DFT results

Within HISS, C_O with added H near the a-HfO<sub>2</sub>/a-InGa<sub>3</sub>Zn<sub>2</sub>O<sub>8</sub> interface (depth in a-HfO<sub>2</sub> = 0.1 Å, relative to interface 1) (remark: one site in one model; a metastable level in HSE06; the glass itself may hold the carrier; the passivant doesn't stay bonded at the defect; includes a wider rearrangement of the stack; its depth differs with its charge; the same calculation in HSE06 missed its lab check) is found to have a +4/+3 CTL referenced to the VBM of amorphous InGa<sub>3</sub>Zn<sub>2</sub>O<sub>8</sub> of 3.29 eV.
Within TASK, O-deficient site (V_O) with added N close to the a-Al<sub>2</sub>O<sub>3</sub>/a-InGa<sub>3</sub>Zn<sub>2</sub>O<sub>8</sub> interface (depth in a-Al<sub>2</sub>O<sub>3</sub> = 1.2 Å, relative to interface 1) (remark: one site in one model; the glass itself may hold the carrier; the passivant doesn't stay bonded at the defect; includes a wider rearrangement of the stack; an unsure charge correction; the same calculation in HSE06 missed its lab check) is found to have a +4/+1 CTL referenced to the VBM of amorphous InGa<sub>3</sub>Zn<sub>2</sub>O<sub>8</sub> of 0.73 eV.